First-principles data

With SevenNet-l3i5 (machine-learned potential), we obtain for TaW2Si2C5 (#156) an energy of formation of 0.21 eV per atom.

Calculations on IrLiS2 (#166) with PBEsol yield an energy of formation of -0.74 eV per atom.

With PBEsol+D3, we obtain for BiCaKI6 (#149) (remark: doubtful: it includes the strain energy of another functional's geometry) an energy of formation of -1.37 eV per atom.

Calculations on SnAuAs (#160) with LDA (remark: doubtful: it includes the strain energy of another functional's geometry) yield an energy of formation of 0.14 eV per atom.

Calculations on LiLaSrSSe2 (#63) with SOGGA (remark: doubtful: it includes the strain energy of another functional's geometry) yield an energy of formation of -1.81 eV per atom.

With PET-OMAD-S (machine-learned potential), we obtain for YInSc3N5 (#160) an energy of formation of -1.56 eV per atom.

With HSE06, we obtain for PtTi4 (#166) (remark: doubtful: it includes the strain energy of another functional's geometry) an energy of formation of -0.48 eV per atom.

With vdW-DF, we obtain for VTiP (#189) (remark: doubtful: it includes the strain energy of another functional's geometry) an energy of formation of -0.87 eV per atom.

With SevenNet-l3i5 (machine-learned potential), we obtain for Hg4CdSeS2Te2 (#8) an energy of formation of -0.22 eV per atom.

Calculations on Ba3SiS5 (#140) with r2SCAN yield an energy of formation of -2.03 eV per atom.

Calculations on Ti5Rh4Pt (#123) with r2SCAN yield an energy of formation of -0.80 eV per atom.

Calculations on HfNbRh6 (P4/mmm) with BEEF-vdW yield an energy of formation of -0.65 eV per atom.

With rMS-RPBEl, we obtain for ZrMo2CN2 (I4mm) (remark: doubtful: it includes the strain energy of another functional's geometry) an energy of formation of -0.44 eV per atom.

As measured, MgSeO4 (phase not stated) has a formation enthalpy of -968.51 kJ/mol (298 K). With r2SCAN, we obtain for magnesium selenate (#63) an energy of formation of -1.57 eV per atom.

Calculations on ZnBe3SeTe3 (#6) with BEEF-vdW yield an energy of formation of -0.41 eV per atom.

Calculations on beryllium telluride (#136) with HSE06 (remark: doubtful: it includes the strain energy of another functional's geometry) yield an energy of formation of -0.43 eV per atom.

Calculations on Bi2Mg2BaO8 (#148) with PBEsol yield an energy of formation of -1.66 eV per atom.

With HSE06, we obtain for tritin tetranitride (#166) an energy of formation of 0.56 eV per atom.

Calculations on VSiGe (P3212) with r2SCAN yield an energy of formation of -0.26 eV per atom.

Calculations on ZrHf2Sc3P6 (#12) with LDA (remark: doubtful: it includes the strain energy of another functional's geometry) yield an energy of formation of -1.50 eV per atom.

Calculations on In4PtPd3 (#6) with PBEsol yield an energy of formation of -0.51 eV per atom.

With PET-OMAD-S (machine-learned potential), we obtain for ordered Mg0.25Zn0.75Te (#115) an energy of formation of -0.50 eV per atom.

Calculations on Mg3Ir2Ag (P4/mmm) with PBEsol yield an energy of formation of -0.23 eV per atom.

Calculations on LiCuAl2O4 (R-3m) (1 + 1 superlattice) with SOGGA yield an energy of formation of -2.30 eV per atom.